Compound; Space group; Case; Theory; Remark; Result
an isolated pair of neutral Zr and Lu atoms; -; lowest electronic state found, positive if the Lu end is positive; scalar-relativistic r2SCAN; -; electric dipole moment at an internuclear distance of 2.4 Å -0.03 D
bare TiN(100); -; ordered monolayer of the phosphonic acid C18H39O3P (R-PO(OH)2 → RPO3* + H2, R = octadecyl), 3.74 molecules per nm², 1 per cell; rev-vdW-DF2; "this kind of calculation missed its lab check; such changes were mostly too negative"; Φ_coated − Φ_uncoated 0.63 eV
gas-phase reaction Zr(iPr)(OMe)3 → ZrH(OMe)3 + propene; -; -; transition-state theory on CCSD(T)//PBE0-D3(BJ); not checked against measurements; "decadic logarithm of k∞ in s⁻¹ at a temperature of 200 °C -2.8; decadic logarithm of k∞ in s⁻¹ at a temperature of 300 °C -0.1; decadic logarithm of k∞ in s⁻¹ at a temperature of 400 °C 1.8"
clean Cu(111) surface; -; "reaction HfCp(NMe2)3 → C11H22HfN3* + H* (by C-H scission; HfCp(NMe2)3 = (cyclopentadienyl)tris(dimethylamido)hafnium) at a full inhibitor layer of butylamine (bound by BuNH2 → C4H10N* + ½ H2; 6.1 per nm²), less one molecule per cell,, surface cell area 1.48 nm², p = 10 Pa"; transition-state theory on rev-vdW-DF2//r2SCAN+rVV10; "not checked against measurements; a higher saddle may lie on the way; a product has no bond to the surface, and might desorb; a surface atom is drawn up, over an unknown barrier; an unconfirmed saddle; assumes that the H is carried off; with estimated vibrations"; "base-10 logarithm of the per-site net rate in s⁻¹ at 150 °C, assuming no competing reactions -25.1; base-10 logarithm of the per-site net rate in s⁻¹ at 250 °C, assuming no competing reactions -20.8; base-10 logarithm of the per-site net rate in s⁻¹ at 350 °C, assuming no competing reactions -17.9"
gaseous NHCl2; -; -; PBE0-D3(BJ); -; "μ 1.36 D; HOMO energy level -7.84 eV; calculated HOMO-LUMO energy gap 5.78 eV; ZPE 45.0 kJ mol⁻¹; molar entropy under standard conditions of pressure, 298 K 275 J/(mol K); harmonic frequency of the mode with the highest IR intensity 717 cm^-1"
C_Ni defect 0.2 Å beneath the Al/Ni-terminated (110) surface of NiAl; -; structural relaxation displaces carbon from the site; rev-vdW-DF2; -; "height of the carbon atom over the uppermost atoms of the pristine surface 0.11 Å; shift of C from its lattice site 1.36 Å; C–Ni nearest-neighbour distance 1.87 Å; C–Al nearest-neighbour distance 2.00 Å; QTAIM charge of C -1.97 e; max. host atom displacement 0.30 Å"
an intermediate of the gas-phase ligand exchange Nb(CH3O)5 + BH3 → NbH(CH3O)4 + BH2OCH3; -; singlet, with both the old and the new bonds; ωB97M-V//ωB97X-D3(BJ); not checked against measurements; relative enthalpy at 298 K (vs. separated reactants) -139.2 kJ mol⁻¹
amorphous Al2O3 with 7.2 OH per nm²; -; "C atom (bonded to 3 H and Si; one of 3 alike) of intact adsorbed SiMe3(OEt), coverage 0.90 per nm²"; r2SCAN ΔSCF on r2SCAN+rVV10 geometries; "not checked against measurements; one small patch, and a learned potential made the glass; the surface is metastable, as it has a lower form"; "core-level C 1s binding-energy shift (relative to C bonded to 3 H and Si in gaseous SiMe3(OEt)) 0.01 eV; initial-state part of the C 1s shift (relative to C bonded to 3 H and Si in gaseous SiMe3(OEt)) 0.75 eV; final-state (screening) part of the C 1s shift (relative to C bonded to 3 H and Si in gaseous SiMe3(OEt)) -0.74 eV"
aqueous conversion of [Pb(NO3)(OH)(H2O)3] (pentagonal pyramidal, singlet, ligand bound by 2 O) to [Pb(NO3)(OH)(H2O)2] (seesaw, singlet, ligand bound by 1 O); -; "balanced by liquid water; ligand, in any protonation state: nitrate"; ωB97M-V/SMD//B3LYP-D4 with 12 explicit outer waters and a learned potential's vibrations; "not checked against measurements; unsure by about 10 kJ/mol"; ΔG⦵ at 25 °C 8.0 kJ mol⁻¹
amorphous phase of In-Ga-Zn-O with 4:2:3 cation stoichiometry; -; "12 O atoms (those within 4 Å of the defect) at an O vacancy holding one H (charge -1; as H on metal; the missing O was bonded to 1 In, 1 Ga and 2 Zn; nearest metals Ga at 1.7 Å, Zn at 2.1 Å, In at 2.5 Å, Zn at 2.9 Å and Zn at 3.5 Å)"; r²SCAN; "not checked against measurements; a learned potential made the glass; it may ionize in a larger cell; metals trap two of the electrons, and in HSE06 such forms are almost never as stable as charge +1; without the cell's charged background, about 0.2 eV higher per unit of positive charge"; initial-state ⟨E_B(defect) − E_B(no defect)⟩ for the O 1s level of the same atoms 0.07 eV
amorphous Ga-Zn oxide (Ga:Zn = 1:5); -; "metal with a share of the trapped electrons at interstitial H (charge -1; with two electrons trapped on metals)"; LAK on r2SCAN geometries; "such values missed their lab check; a learned potential made the glass; some sites may ionize in a larger cell; most sites include a lasting rearrangement of the glass; most sites are probably less stable than at charge +1"; "magnitude of the ⁶⁷Zn quadrupole coupling constant C_Q, averaged over 12 sites where the metal is Zn 27.5 MHz; smallest magnitude of C_Q = e²qQ/h for ⁶⁷Zn among 12 sites where the species is Zn 16.2 MHz; ⁶⁷Zn NMR quadrupolar coupling magnitude abs(C_Q), highest of 12 Zn sites 40.2 MHz; ⁶⁷Zn C_Q magnitude std. dev. (1σ, 12 Zn sites) 9.4 MHz; size of the quadrupole coupling C_Q of ⁶⁷Zn (mean over the 3 sites where it's bonded to 2 O) 39.8 MHz; size of the quadrupole coupling C_Q of ⁶⁷Zn (mean over the 9 sites where it's bonded to 3 O) 23.3 MHz"
monoclinic (P21/c) Hf0.5Zr0.5O2 with Ca on 3.12% of the cation sites and compensating vacancies on 1.56% of the O sites; -; clamped to the polar phase's (001) plane at -1% biaxial strain, in its own lowest orientation, one quasi-random Zr16Hf15CaO63 cell; LDA; not checked against measurements; calculated band gap (counting any defect levels) 3.72 eV
polar orthorhombic (Pca21) Hf0.5Zr0.5O2 with La on 6.25% of the cation sites and compensating vacancies on 1.56% of the O sites; -; (001)-oriented film at -2% epitaxial strain, biaxial, one Hf15Zr15La2O63 special quasirandom structure, uniform switching through the t-phase; r²SCAN; "the same calculation in r2SCAN+rVV10 missed its lab check; the tetragonal structure is distorted; real films switch at far lower fields"; "intrinsic coercive field from max. dE/dP along the path, forward switching 17.2 MV/cm; intrinsic coercive field from the maximum slope of the switching path, backward 8.8 MV/cm"
cubic WN; Pm-3m; interstitial Ru diffusion; optB86b-vdW on r2SCAN geometries; "not checked against measurements; a lower path may be missing"; "E_m (3D) 4.85 eV; solution energy at the highest saddle point, relative to bulk Ru 6.55 eV"
TiCl4 on the bare aluminum (111) surface; -; adsorbed without dissociation, 0.91/nm²; r2SCAN+rVV10; -; "shortest adsorbate–surface Ti–Al distance 2.72 Å; shortest adsorbate–surface Cl–Al distance 2.29 Å; maximum change in Ti–Cl bond length upon adsorption 0.321 Å"
pseudomorphic Ti on Pd(100); -; -; GGA-PBEsol; the same calculation in r2SCAN+rVV10 missed its lab check on wetting; "incremental formation energy per atom of layer 1 vs. unstrained bulk metal (negative values indicate wetting) -0.49 eV; differential formation energy per atom of monolayer 2 (reference: unstrained bulk metal) -0.31 eV; differential formation energy per atom of monolayer 3 (reference: unstrained bulk metal) 0.09 eV; γ(1 ML/substrate) − γ(bare substrate), with μ_metal = E_bulk -1.04 J/m²; average energy per atom to desorb the whole first monolayer as free atoms 6.31 eV; overlayer-to-subsurface energy difference per atom, E_sub − E_surf, for the first ML capped by one substrate layer -1.41 eV"
gas-phase dissociation HfI(NMe2) → Hf(NMe2) + I; -; -; ωB97M-V//ωB97X-D3(BJ); "not checked against measurements; includes a large, rough spin-orbit shift"; bond dissociation energy (BDE) at 0 K 3.58 eV
H interstitial in low-density amorphous InGaZnO4 (5.24 g/cm³); -; structure 1, 168 atoms per cell, E_F = E_C, μ = ½E(H2); HISS; "a learned potential made the glass; the activation energy is too high, to judge by measurements"; E_form,min + E_mig (long-range), charge +1 0.86 eV
amorphous Si40C44H60 (SiC:H, [H] = 42 at.%); -; reaction Si-C + HF → Si-F + H-C of one molecule with one Si-C bond, single typical site, bond length 1.92 Å, first shell of target Si: 4 C, of leaving C: 2 H and 2 Si, angles to the bond at C: 103°, 109°, 120°; r2SCAN on r2SCAN+rVV10 geometries; "barely checked against measurements; the glass is a bond-switching model; probably about 0.2 eV too low, to judge by coupled cluster on molecules; the highest of 2 saddles"; "transition-state energy relative to the gas-phase molecule and pristine glass 2.13 eV; barrier height from the molecule's lowest-energy configuration adjacent to the bond 1.56 eV"
one Bi atom on free-standing monolayer InSe with one Se vacancy in the upper face; -; -; rev-vdW-DF2 on r2SCAN+rVV10 geometries; "not checked against measurements; the path crosses beside the opening; may not be converged; from below, a trap on the path costs more to leave"; "through-layer migration barrier for an atom landing on the upper face, relative to its landing site 2.92 eV; ΔE‡ for upward passage through the sheet, relative to the landing site on the lower face 1.00 eV"
amorphous In-Ga-Zn oxide (In:Ga:Zn = 1:3:2); -; "O atom (neighbours Ga at 1.90 Å (which has 5 O), Ga at 1.96 Å (5 O), Zn at 2.03 Å (4 O), Zn at 2.12 Å (5 O); 2.67 Å from the defect) at interstitial H (charge 0; as H on metal; nearest metals Zn at 1.6 Å, Ga at 2.5 Å, Zn at 2.8 Å, Ga at 3.0 Å and In at 3.2 Å)"; LAK on r2SCAN geometries; "a learned potential made the glass; the structure isn't a minimum in HSE06; this form is never the stable one in HSE06"; "local s spin magnetization inside the PAW sphere 0.004 electrons; p spin population ρ_p inside the atom's PAW sphere 0.088 electrons"
clean C54-TiSi2(001); -; "Al atom (in AlCl3; bonded to 3 Cl, and to 2 Si and 2 Ti of the surface) of reacted AlCl3 (inserted into a surface bond), surface coverage 0.64 nm⁻²"; RPBE ΔSCF on r2SCAN+rVV10 geometries; "not checked against measurements; the thin slab distorts; the surface is metastable, as it has a lower form; other products may be lower"; ΔBE(Al 2p3/2) vs. Al bonded to 3 Cl in gas-phase AlCl3, after adding the work function Φ of the adsorbate-free surface -4.37 eV
one Cu atom adsorbed on 4% biaxially tensile-strained free-standing pristine monolayer 1H-MoS2; -; -; r2SCAN+rVV10; not checked against measurements; through-plane migration barrier across the sheet from the landing site 2.60 eV
gas-phase ion-pair formation e⁻ + Ru(C4H6)(CO) → Ru(CO)⁻ + 1,3-C4H6⁺ + e⁻; -; ligand: butadiene; PBE0-D3(BJ)//ωB97X-D3(BJ); not checked against measurements; 0 K thermochemical limit for the reaction 10.23 eV